DFT-HSE06 run on Si vacancy defect near the (001) Si/Si4O5N2 interface, 7.7 Å on the Si side of interface 1, site bonded to 4 Si atoms (remark: one site in one model; a nearby site is lower; a lower state of another sort isn't counted; a broken-symmetry spin state; this method missed its lab check) finished: vertical level above valence band of Si (charge +1 to 0) = 0.26 eV, relaxation energy after the vertical transition (charge +1 to 0) = 0.18 eV, vertical level above valence band of Si (charge 0 to +1) = -0.07 eV, relaxation energy after the vertical transition (charge 0 to +1) = 0.15 eV, mass-weighted displacement ΔQ between the charge states (+1/0) = 2.0 amu^½ Å
DFT-HSE06 run on O interstitial near the interfaces of Hf0.5Zr0.5O2 on SiO2 on Si(001), within the amorphous SiO2 layer, 0.9 Å from its boundary with the upper (001) face of Si (interface 1), q = +1: bound to 2 Si, q = -2: bound to 2 Si (remark: one site in one model; a metastable level; its rebonding leaves an atom further out short of a bond; the defect moves or rebonds away from this site; not converged with the cell's size; this method missed its lab check) finished: vertical level above valence band of Si (charge 0 to -1) = 0.93 eV, relaxation energy after the vertical transition (charge 0 to -1) = 0.18 eV, vertical level above valence band of Si (charge -1 to 0) = 0.57 eV, relaxation energy after the vertical transition (charge -1 to 0) = 0.17 eV, mass-weighted displacement ΔQ between the charge states (0/-1) = 1.9 amu^½ Å